First-principles data

When the initial uptake of MoOCl4 after the inhibitor bis(dimethylamino)dimethylsilane (100 Pa; a full layer wherever it stays) on bare TiN(100) versus amorphous SiO₂ with 4.1 OH per nm² (p_precursor = 10 Pa) is calculated with transition-state theory on optB88-vdW//r2SCAN+rVV10 (no better than guessing on published processes) (remark: r2SCAN+rVV10 missed its lab check on sticking probabilities; first steps on ideal surfaces, not a film's selectivity; one patch of a glass that a learned potential made; the slab has a lower form; this approach missed its lab check on selectivity), the log10 of the uptake rate ratio, TiN(100) versus SiO₂, 250 °C is 7.9.